At the r²SCAN level, CaZn6 (space group Pnma, #62) shows an avg. Bader charge (Ca) of 1.34 e and an avg. Bader charge (Zn) of -0.22 e. According to r²SCAN+U, Mg3FeAl12Si4O24(BO3)4 (space group Pm) has an occupation n_2p per B atom of 1.1, a mean energy of the filled boron 2p states measured from the valence band edge of -7.01 eV, an occupation n_2p per O atom of 5.2 and a mean energy of the filled oxygen 2p states measured from the valence band edge of -4.89 eV. At the r²SCAN level, Au2Ga4Sc3 (space group C2/m, #12) shows an avg. Bader charge (Sc) of 1.57 e, an avg. Bader charge (Au) of -1.56 e and an avg. Bader charge (Ga) of -0.40 e. According to r²SCAN, Al7Ir2Mg3 (space group C2/c, #15) has a Drude plasma energy ħΩ_p of 3.24 eV, a Fermi-surface rms average of v_F of 4.83 ×10⁵ m/s, a resistivity–mean free path product (ρλ) of 24.2 ×10⁻¹⁶ Ω m², a smallest intraband plasma frequency of 2.61 eV, a maximum plasma frequency of 3.80 eV and a resistivity–mean free path product along the best axis of 19.5 ×10⁻¹⁶ Ω m². According to r²SCAN, Nb2NiSi2 (space group Immm) has a first-neighbor distance r(Ni–Si) of 2.25 Å and a first-neighbor distance r(Nb–Si) of 2.66 Å. According to r²SCAN+rVV10, Cs2DyErSe4 (space group P-3m1, #164) has an enthalpy of formation of -2.04 eV atom⁻¹. At the r²SCAN level, half-Heusler LuPtSb shows a bulk modulus under hydrostatic loading of 114 GPa. At the r²SCAN level, MoNb2Ta4 (space group P-1, #2) shows a single-crystal elastic constant C45 of -2.1 GPa, a single-crystal elastic constant C46 of 8.2 GPa and a single-crystal elastic constant C56 of -0.2 GPa. According to r²SCAN, BaSr2Y2Cu2PtO10 (space group Cm) has an electron band mass of 12.00 m₀. According to r²SCAN, cubic Laves phase MgZn2 has an occupation n_3d per Zn atom of 10 and an E_F-referenced center of mass of the occupied Zn 3d partial DOS of -8.06 eV. According to r²SCAN+rVV10, Rb2MgBrCl3 (space group Immm) has an occupation n_4p per Rb atom of 6.0, a mean energy of the filled rubidium 4p states measured from the valence band edge of -8.83 eV, an occupation n_4p per Br atom of 5.8, a mean energy of the filled bromine 4p states measured from the valence band edge of -1.23 eV, an occupation n_3p per Cl atom of 5.8 and a mean energy of the filled chlorine 3p states measured from the valence band edge of -1.20 eV. At the HSE06 level, ThRu4P12 (space group Im-3) shows a calculated direct gap E_g^dir of 0.80 eV, a calculated electronic band gap E_g with SOC included of 0.37 eV and a calculated spin-orbit-corrected direct band-gap energy of 0.79 eV.